{"compound": "N_Si–H complex near the SiO2/Si(001) interface (model 3)", "system": "located in Si, interface 1 at a distance of 7.3 Å", "method": "HISS", "remark": "one site in one model; not checked against measurements", "detachment energy of hydrogen as a free atom, with the charge state staying at +1 [eV]": 2.37}
{"compound": "N_O + H near the interface of amorphous Al2O3 on amorphous In3GaZn2O8", "system": "0.1 angstroms inside the In3GaZn2O8 (amorphous) from interface 1", "method": "hybrid DFT (HSE06)", "remark": "one site in one model; includes a wider rearrangement of the stack; its depth differs with its charge; the passivant doesn't stay bonded at the defect; an unsure charge correction; not checked against measurements", "Eb(H) at EF = EV of a-In3GaZn2O8 (vs. free H atom, Eb > 0 means bound) [eV]": 4.70}
{"compound": "O vacancy plus H close to the interface between amorphous SiO2 and a MoS2 monolayer", "system": "1.8 angstroms inside the SiO2 (amorphous) from interface 1", "method": "r²SCAN+rVV10", "remark": "one site in one model; includes a wider rearrangement of the stack; not checked against measurements", "detachment energy of hydrogen as a free atom, with the charge state staying at +1 [eV]": 4.08, "detachment energy of hydrogen as a free atom, with the charge state staying at 0 [eV]": 2.23, "binding energy (positive if bound) relative to a free H atom, Fermi level at the VBM of monolayer MoS2 [eV]": 3.09, "Eb relative to an isolated H atom (positive if bound), EF at the conduction-band minimum of monolayer MoS2 [eV]": 2.23}
{"compound": "V_O + H near the interface of amorphous Al2O3 on beta-Ga2O3(-201)", "system": "interface 1, 6.0 Å deep in β-Ga2O3", "method": "DFT (r2SCAN)", "remark": "one site in one model; the passivant doesn't stay bonded at the defect; its depth differs with its charge; not checked against measurements", "binding energy (positive if bound) relative to a free H atom (Fermi level at the VBM of β-Ga2O3) [eV]": 4.11, "binding energy (positive if bound) relative to a free H atom (Fermi level at mid-gap of β-Ga2O3) [eV]": 2.60}
{"compound": "N_O + H near the interface of amorphous Al2O3 on amorphous InGa3Zn2O8", "system": "0.2 angstroms inside the InGa3Zn2O8 (amorphous) from interface 1", "method": "hybrid DFT (HSE06)", "remark": "one site in one model; a nearby site is lower; a lower state of another sort isn't counted; includes a wider rearrangement of the stack; the passivant doesn't stay bonded at the defect; its depth differs with its charge; not checked against measurements", "detachment energy of hydrogen as a free atom, with the charge state staying at +3 [eV]": 3.68}
{"compound": "a C dangling bond (backed by three C) with added H near the interface of SiO2 on diamond(111)", "system": "0.9 Å into the diamond from interface 2", "method": "DFT (r2SCAN)", "remark": "one site in one model; a lower structure may be missing; not checked against measurements", "detachment energy of hydrogen as a free atom, with the charge state staying at 0 [eV]": 4.47, "binding energy (positive if bound) relative to a free H atom (Fermi level at the VBM of diamond) [eV]": 4.47, "binding energy (positive if bound) relative to a free H atom (Fermi level at mid-gap of diamond) [eV]": 4.47, "binding energy (positive if bound) relative to a free H atom (Fermi level at the CBM of diamond) [eV]": 2.77}
{"compound": "O vacancy with added H near the interface of HfO2/SiO2 on Si(001) (model 2)", "system": "interface 1 (upper Si(001) against SiO2) + 2.6 Å into a-SiO2", "method": "hybrid DFT (HSE06)", "remark": "one site in one model; not checked against measurements", "detachment energy of hydrogen as a free atom, with the charge state staying at +1 [eV]": 4.18, "detachment energy of hydrogen as a free atom, with the charge state staying at 0 [eV]": 2.58, "binding energy relative to an isolated H atom with the Fermi level at the Si valence band maximum (positive = bound) [eV]": 2.92, "binding energy Eb with respect to a free H atom (EF at Si mid-gap, Eb > 0 if bound) [eV]": 2.58, "binding energy relative to an isolated H atom with the Fermi level at the Si conduction band minimum (positive = bound) [eV]": 2.82}
{"compound": "O vacancy–H complex near the amorphous Al2O3/bixbyite In2O3(001) interface", "system": "0.0 angstroms inside the Al2O3 (amorphous) from interface 2", "method": "hybrid DFT (HSE06)", "remark": "one site in one model; includes a wider rearrangement of the stack; a lower structure may be missing; the passivant doesn't stay bonded at the defect; not checked against measurements", "binding energy relative to an isolated H atom (positive when bound) with the Fermi level at the valence band maximum of bixbyite In2O3 [eV]": 5.40, "energy released on binding a free H atom with the Fermi level in the middle of the band gap of bixbyite In2O3 [eV]": 4.10}
{"compound": "C_O + H near the interface of amorphous Al2O3 on amorphous InGaZn4O7", "system": "0.3 angstroms inside the Al2O3 (amorphous) from interface 1", "method": "HISS", "remark": "one site in one model; includes a wider rearrangement of the stack; its depth differs with its charge; the passivant doesn't stay bonded at the defect; an unsure charge correction; not checked against measurements", "detachment energy of hydrogen as a free atom, with the charge state staying at +6 [eV]": 2.20}
{"compound": "Ga vacancy decorated with H near the interface of an Al2O3 overlayer on GaN(0001)", "system": "depth 0.8 Å in the GaN, Ga-polar (0001) face against Al2O3, interface 1", "method": "HISS", "remark": "one site in one model; includes a wider rearrangement of the stack; not checked against measurements", "detachment energy of hydrogen as a free atom, with the charge state staying at -2 [eV]": 4.87, "H removal energy referenced to the free atom at EF = Ev + Eg of GaN (positive if bound) [eV]": 3.53}
{"compound": "V_Si decorated with H near the a-SiO2/a-InGaZnO4 interface", "system": "1.8 angstroms inside the SiO2 (amorphous) from interface 1", "method": "DFT (r2SCAN)", "remark": "one site in one model; the defect moves or rebonds away from this site; includes a wider rearrangement of the stack; an unsure charge correction; the passivant doesn't stay bonded at the defect; not checked against measurements", "detachment energy of hydrogen as a free atom, with the charge state staying at -3 [eV]": 5.89}
{"compound": "regular Ge-Ge bond with added H near the GeO2/Ge(001) interface (model 2)", "system": "located in Ge, interface 1 at a distance of 0.0 Å", "method": "hybrid DFT (HSE06)", "remark": "one site in one model; the passivant doesn't stay bonded at the defect; not checked against measurements", "binding energy relative to an isolated H atom with the Fermi level at the Ge valence band maximum (positive = bound) [eV]": 2.63, "binding energy Eb with respect to a free H atom (EF at Ge mid-gap, Eb > 0 if bound) [eV]": 2.30, "binding energy relative to an isolated H atom with the Fermi level at the Ge conduction band minimum (positive = bound) [eV]": 1.97}
{"compound": "As on Si's site with added H near the interface of SiO2 on Si0.75Ge0.25(001) strained to Si", "system": "depth in Si0.75Ge0.25 = 3.5 Å, relative to interface 1", "method": "DFT (r2SCAN)", "remark": "one site in one model; not checked against measurements", "detachment energy of hydrogen as a free atom, with the charge state staying at +1 [eV]": 0.87}
{"compound": "interfacial N dangling bond backed by two Si and one Ga, with H added, in Si3N4 on the polar faces of GaN", "system": "1.4 Å from the Ga-face GaN (0001) interface (interface 1) into the amorphous Si3N4", "method": "hybrid DFT (HSE06)", "remark": "one site in one model; the carrier is trapped on other atoms nearby; a lower structure may be missing; a form with H as a separate proton is probably lower; not checked against measurements", "detachment energy of hydrogen as a free atom, with the charge state staying at 0 [eV]": 4.16, "H binding energy Eb (free-atom reference, EF at the GaN VBM, positive = bound) [eV]": 4.16}
{"compound": "an O vacancy with added H near the interface of amorphous Hf0.5Zr0.5O2 on amorphous SiO2", "system": "1.2 Å into the amorphous Hf0.5Zr0.5O2 from interface 1", "method": "DFT (r2SCAN)", "remark": "one site in one model; a nearby site is lower; a lower state of another sort isn't counted; a lower structure may be missing; the passivant doesn't stay bonded at the defect; not checked against measurements", "detachment energy of hydrogen as a free atom, with the charge state staying at +2 [eV]": 1.29}
{"compound": "V_O + H near the interface of a-Al2O3 on a-SiO2", "system": "5.2 angstroms inside the Al2O3 (amorphous) from interface 1", "method": "hybrid DFT (HSE06)", "remark": "one site in one model; includes a wider rearrangement of the stack; a lower structure may be missing; the passivant doesn't stay bonded at the defect; its depth differs with its charge; not checked against measurements", "Eb(H) at EF = EV of a-Al2O3 (vs. free H atom, Eb > 0 means bound) [eV]": 6.01, "energy released on binding a free H atom, with the Fermi level at mid-gap of amorphous Al2O3 [eV]": 3.29}